At the HSE06 level, a (010) slab of Cu2ThBa2S5 (C2/m) (4.1 Å thick film) shows an EA of 2.00 eV.
According to r²SCAN+D3(BJ), a two-dimensional crystal of Al2Mg2S3Te2 (P-3m1) (1 monolayer) has an EA of 2.62 eV.
At the PBEsol level, a (001) slab of VCa3N3 (Cmcm) (12.5 Å thick film) shows an EA of 2.70 eV.
According to HSEsol, a (100) slab of MgLiCsS2 (I-4m2) (4.2 Å thick film) has an EA of 1.41 eV.